Calculated properties

## Rh adatom on RhAl(110) (CsCl-type, Al/Rh-terminated), bulk-truncated surface
RPBE + transition-state theory with r2SCAN vibrations results
remark: the same calculation in r2SCAN missed its lab check on pure metals' adatoms; uses lower magnetic states in which it wasn't relaxed
base-10 logarithm of the defect diffusion coefficient (cm²/s) parallel to [001] at 300 °C: -9.6
log10 of the mass-transfer surface diffusivity δs·Ds in cm^3/s along [001] at 100 °C, stoichiometric composition: -43.9
log10 of the mass-transfer surface diffusivity δs·Ds in cm^3/s along [001] at 300 °C, stoichiometric composition: -31.8
log10 of the mass-transfer surface diffusivity δs·Ds in cm^3/s along [001] at 400 °C, stoichiometric composition: -28.5

## amorphous mixed oxide of indium, gallium and zinc in the atomic proportions 5:1:6, Zn atom (bonded to 3 O and 1 H; to 4 O without the defect; 1.86 Å from the defect) at an O vacancy holding one H (charge +1; as H on metal; the missing O was bonded to 1 In, 1 Ga and 1 Zn; nearest metals Ga at 1.8 Å, Zn at 2.0 Å, In at 2.5 Å, Zn at 3.3 Å and In at 3.8 Å)
r²SCAN results
remark: such values missed their lab check; a learned potential made the glass
⁶⁷Zn quadrupolar coupling constant C_Q: 25.0 MHz
ηQ: 0.18

## the gas-phase reaction SiF3CH3 → CH3F + SiF2
PBE0-D3(BJ) results
remark: not checked against measurements
ΔHr(T = 298 K): 402.3 kJ mol⁻¹
reaction entropy at 298 K and 1 bar: 165 J/(mol K)

## HfO2/SiO2/Si(001), O atom (bonded to 2 Si at 1.59 to 1.67 Å with an angle of 139°; 3.5 Å from the defect's centre; 0.8 Å into the amorphous SiO2 from the Si/SiO2 interface at the channel's lower face) at a Si dangling bond (backed by three Si) (charge -1; 0.4 Å into the Si from the Si/SiO2 interface at the channel's lower face) in a stack
r2SCAN ΔSCF on HSE06 geometries results
remark: atoms' shifts narrowly missed their lab check; one small model of the interface
ΔBE (O 1s, same atom, with defect minus without): -0.47 eV

## InGaZnO4 [P2/m], vacancy on the In sublattice next to Sn on the In site, Ga and Zn ordered in rows, charge -2, on the In site with 6 O at 2.15 to 2.21 Å and the In site with 6 O at 2.17 to 2.23 Å, atom: Sn with 6 O at 1.99 to 2.19 Å, part of the defect
r2SCAN ΔSCF results
remark: such values missed their lab check, which had only other elements
ΔEB(Sn 3d) relative to Sn_Ga (q = +1): -1.44 eV
initial-state term of ΔEB(Sn 3d) (reference: Sn on the Ga site, defect charge +1): -1.44 eV
final-state relaxation contribution to the Sn 3d BE shift (reference: Sn on the Ga sublattice at charge +1): 0.00 eV

## an extra Li atom in amorphous TiO2, charge +1, Fermi level at mid-gap, mean over cells' lowest sites
HSE06 on r2SCAN geometries results
remark: not checked against measurements; a learned potential made the glass
solution energy relative to a free lithium atom: -5.35 eV

## homonuclear pair of neutral tungsten atoms in isolation, state: lowest found, energy reference: free atoms
scalar-relativistic ωB97M-V results
remark: not checked against measurements; lacks spin-orbit coupling, which matters here
pair potential V(r) at r = 1.1 Å: 155.6 eV
pair potential V(r) at r = 1.2 Å: 91.58 eV
pair potential V(r) at r = 1.3 Å: 52.64 eV
pair potential V(r) at r = 1.4 Å: 28.87 eV
pair potential V(r) at r = 1.5 Å: 14.54 eV
pair potential V(r) at r = 1.6 Å: 6.146 eV

## SiOCH, modeled as methylated amorphous SiO2 with 2.8 Si-CH3 and 1.4 OH per nm², reaction O-H* + PCl3 → O-PCl2* + HCl, simulation cell cross-section 1.45 nm²
optB88-vdW//r2SCAN+rVV10 results
remark: r2SCAN+rVV10 missed its lab check on barriers; one patch of a glass that a learned potential made; the slab may have a lower form
surface reaction barrier starting from the adsorbed state: 1.38 eV
transition-state energy relative to the separated reactants: 0.68 eV

## dissociation of adsorbed HCHO into CH2* and O* on Si-terminated t-MoSi2(112) (tetragonal)
RPBE//rev-vdW-DF2 results
remark: the surface itself rearranges
activation energy (Ea) relative to the adsorbed reactant state: 0.94 eV
transition-state energy relative to the gas-phase reactant: -0.24 eV

## wurtzite CdSe [P63mc], interstitial Si, in the growth that favours it most, with chemical potentials relative to the elements of 0 eV for Si
r2SCAN+rVV10 with HSE06 band edges results
remark: a lower state may be missing; an unsure finite-size correction; not checked against measurements
E_form at the VBM (q = +3): 0.57 eV

## supported Ta_3 cluster on 1L HfS2 (1T polytype)
r2SCAN+rVV10 results
remark: this method missed its lab check; reactions weren't searched for, so a lower one may exist
energy of a surface-bond-breaking form relative to the ground-state intact form: -1.96 eV

## gas-phase dissociation TiCl3(NHtBu) → TiCl3 + NHtBu
r2SCAN-D4//ωB97X-D3(BJ) results
remark: not checked against measurements
BDE at 0 K: 3.43 eV

## reaction MoCl5(g) + 5/2 CH3CH2OH(g) → Mo(s) + 5/2 CH3CHO(g) + 5 HCl(g), per Mo atom deposited
CCSD(T) with measured sublimation enthalpies results
ΔHr at 298 K: 0.84 eV

## surface reaction CH3OH(ads) → CH3O(ads) + H(ads) on Ru(0001) precovered with 1.9 ethylcyclopentadienyl groups per nm², cell cross-section 1.59 nm^2
r2SCAN+rVV10//rev-vdW-DF2 results
remark: not checked against measurements
energy change of the surface reaction, each species adsorbed on its own: -0.87 eV

## diamond-cubic Ge [Fd-3m], N on Ge's site next to interstitial O, in its lowest form at each charge
HSE results
remark: a charge isn't stable at this strain
formation energy shift for q = +1 at EF = EV under +2% in-plane biaxial strain on (001), energetically preferred orientation: 286 meV

## GaAs [F-43m], ordered Zn-for-Ga substitution (1 per 8 Ga sites), charge-neutral Ga7ZnAs8 cell with F-43m symmetry, under [111] uniaxial tensile stress, remaining stresses zero
r²SCAN results
elastic strain energy per atom under a tensile strain of 15%: 157.3 meV/atom
elastic strain energy per atom under a tensile strain of 16.5%: 185.1 meV/atom
elastic strain energy per atom under a tensile strain of 17.5%: 202.5 meV/atom
elastic strain energy per atom under a tensile strain of 18.8%: 224.8 meV/atom
elastic strain energy per atom under a tensile strain of 20%: 242.5 meV/atom

## the gas-phase ion-pair formation e⁻ + SiCl(NH2)2 → Si(NH2)2⁺ + Cl⁻ + e⁻
ωB97M-V//ωB97X-D3(BJ) results
remark: not checked against measurements
thermochemical onset at 0 K: 7.33 eV

## zinc blende SiGe [F-43m], vacancy on the Si sublattice next to P on the Ge site, an ordered alloy, charge -2, spin 1/2, about Cs symmetry, nucleus: Ge with 4 Si at 2.41 to 2.44 Å, 4.19 Å from the atom with the most spin, mean of 2 alike
HSE results
remark: rough, as it's sensitive to the k-mesh; the isotropic part lacks core polarization
isotropic component of the germanium-73 hyperfine tensor: -11.8 MHz
anisotropic ⁷³Ge hyperfine coupling constant b (A∥ = a + 2b): -1.76 MHz

## Zn(C4H5O6)(H2O)4⁺ (aq), octahedral, singlet, ligand bound by 1 alcohol OH and 1 carboxyl O, protonated at alcohol O, carboxyl O and coordinated alcohol O; ligand, in any protonation state: L-tartrate
ωB97M-V/SMD//B3LYP-D4 with no outer waters results
IAO charge on Zn: 1.57 e
intrinsic atomic orbital charge on the L-tartrate ligand: -0.78 e
IAO charge per coordinated H2O (avg.): 0.05 e
highest IAO charge on any H atom: 0.436 e

## metal-insulator-metal stack of monoclinic (010) HfO2 with (001) TiN electrodes and an additional oxygen dose of 3.7 × 10¹⁴ atoms/cm², O vacancy (2.0 Å into the monoclinic HfO2(010) from the electrode's outer plane; nearest its centre are O at 0.1 Å, Hf at 1.9 Å and Ti at 2.0 Å) in a stack
PBEsol on r2SCAN geometries results
remark: atoms' shifts narrowly missed their lab check; one small model of the interface; includes a wider rearrangement of the stack; atoms move off their sites; the defect has rebonded away from its first site
defect-induced initial-state ΔEB(O 1s) for one atom at a distance of 2.7 Å from the defect center: 0.01 eV
defect-induced initial-state ΔEB(O 1s) for one atom at a distance of 2.8 Å from the defect center: 0.24 eV
defect-induced initial-state ΔEB(N 1s) for one atom at a distance of 2.9 Å from the defect center: -0.05 eV
defect-induced initial-state ΔEB(O 1s) for one atom at a distance of 2.9 Å from the defect center: 0.17 eV
defect-induced initial-state ΔEB(O 1s) for one atom at a distance of 3.0 Å from the defect center: 0.12 eV
initial-state N 1s core-level shift (CLS) in binding energy due to the defect for a single atom at 3.0 Å from its centre (lower in value of 2 inequivalent sites there): -0.01 eV

## unsupported (100) nanosheet comprising 7 cationic layers of m-ZrO2 (P21/c), uncovered surfaces
HSE06 on r2SCAN+rVV10 geometries results
remark: not checked against measurements; the k-mesh can miss a band edge
EA (bulk band edge, higher-vacuum-level surface): 3.29 eV
electron affinity from the bulk CBM at the surface with the lower vacuum level: 2.98 eV

## one Cs atom on free-standing monolayer graphene with three missing atoms forming a trivacancy, at the saddle point for penetration through the sheet
r2SCAN+rVV10 results
atom-to-midplane distance of the sheet: 0.58 Å
net Bader charge of Cs: 1.00 e
Hirshfeld atomic spin moment, Cs: 0.00 Bohr magnetons
total magnetization: 1 Bohr magnetons
shortest Cs–C interatomic distance: 2.27 Å
distortion energy of the sheet: 3.21 eV

## O solute atom at the [001] symmetric tilt Σ5 (210) grain boundary in face-centred cubic Rh, one impurity atom per 0.81 nm²
RPBE results
remark: only its sign in r2SCAN was checked against measurements
ΔW_sep per solute atom (Rice-Wang), solute at the most stable site of either fracture surface, negative for embrittlement: -2.01 eV

## hexagonal La2O3, O interstitial next to interstitial H, charge 0, spin 1/2, about Cs symmetry, nucleus: O with 1 O at 2.02 Å and 4 La at 2.32 to 2.54 Å, with the most spin
r2SCAN on HSE06 geometries results
remark: this charge is never the stable one; in a test radical the isotropic part was over 25% off the all-electron value
isotropic part of the ¹⁷O hyperfine tensor: -120 MHz
anisotropic ¹⁷O hyperfine coupling constant b (A∥ = a + 2b): -78.1 MHz

## elementary step Mo(N(CH3)2)(NH3)* → Mo(NH3)* + N(CH3)2* over β-Mo2N(001) with mixed Mo/N termination
rev-vdW-DF2 results
remark: this method puts whole depositions too far uphill
energy change of the surface reaction, each species adsorbed on its own: 0.47 eV

## gas-phase ion-pair formation e⁻ + BMe2(O2CH) → BMe2⁺ + O2CH⁻ + e⁻
r2SCAN-D4//ωB97X-D3(BJ) results
remark: not checked against measurements
thermochemical onset at 0 K: 8.15 eV

## gaseous AlCl(NHMe), name: chloro(methylamido)aluminium
ωB97M-V//ωB97X-D3(BJ) results
weight of Al-centered 3s orbitals in the vertical-ionization hole orbital: 44 %
weight of Al-centered 3p orbitals in the vertical-ionization hole orbital: 28 %
weight of Cl-centered 3p orbitals in the vertical-ionization hole orbital: 12 %
weight of N-centered 2p orbitals in the vertical-ionization hole orbital: 5 %
ionized-orbital character not attributable to occupied free-atom shells (vertical ionization): 6 %
rms radius of the orbital vacated by ionization without geometry relaxation: 1.8 Å

## ionization equilibrium [CrCl2(H2O)4]⁺ ⇌ H⁺ + [CrCl2(OH)(H2O)3] in aqueous media
ωB97M-V/SMD//B3LYP-D4 with no outer waters and a literature proton hydration energy results
remark: this method missed its lab check; the method's mean absolute error on like measurements is 4.1 log units
acid ionization constant (pK_a) at 25 °C: 1.1
standard Gibbs energy of reaction (ΔrG°) at 25 °C: 6.3 kJ mol⁻¹

## amorphous HfO2 with 6.7 OH per nm², reaction O-H* + Ru(EtCp)(NC4H4) → O-Ru(NC4H4)* + EtCpH (Ru(EtCp)(NC4H4) = (ethylcyclopentadienyl)(pyrrolyl)ruthenium), 1.19 nm² cell
rev-vdW-DF2//r2SCAN+rVV10 results
remark: not checked against measurements; one patch of a glass that a learned potential made
ΔE_rxn (separated reactants → adsorbed products): -0.22 eV
reaction energy from the separated reactants to the separated products: 0.99 eV
reaction energy for desorption of the gaseous product: 1.21 eV

## amorphous HfSiO4, reaction Hf-O + H2O → Hf-OH + H-O of one molecule with one Hf-O bond, at one 1.98 Å bond picked as typical, with the attacked Hf bonded to 6 O, and the leaving O to 1 Si and 1 Hf at an angle of 134° to the bond
rev-vdW-DF2 on r2SCAN+rVV10 geometries results
remark: barely checked against measurements; a learned potential made the glass; other bonds change too; probably about 0.2 eV too low, to judge by coupled cluster on molecules; the search is unsure in glasses with a metal; the attacked bond doesn't fully break
TS energy (relative to the isolated molecule and bare glass): 0.52 eV

## gaseous Hf(CH2SiMe3)Cl2, name: dichloro(trimethylsilylmethyl)hafnium
ωB97M-V//ωB97X-D3(BJ) results
remark: not checked against measurements
adiabatic ionization energy (rearranged cation): 5.72 eV

## rutile SnO2 [P42/mnm], interstitial H next to a vacancy on the O sublattice, charge +1, C2v symmetry, local vibrational mode: the 2nd highest of 3
r²SCAN results
remark: the H fills the vacancy
mode frequency (harmonic): 866 cm⁻¹